{"compound": "TaPtTe5", "space_group": "Cmcm", "system": "r2SCAN structure, axes a < b < c", "method": "r2SCAN meta-GGA", "remark": "without dispersion, so weakly bound layers or chains may lie too far apart", "ballistic conductance per area (across the (001) plane) [×10¹⁵ S/m²]": 0.203, "ballistic conductance per area (across the (100) plane) [×10¹⁵ S/m²]": 0.253, "ballistic conductance per area (across the (010) plane) [×10¹⁵ S/m²]": 0.0348, "ballistic conductance per area (across the (110) plane) [×10¹⁵ S/m²]": 0.246, "ballistic conductance per area (across the (101) plane) [×10¹⁵ S/m²]": 0.252, "ballistic conductance per area (across the (011) plane) [×10¹⁵ S/m²]": 0.139}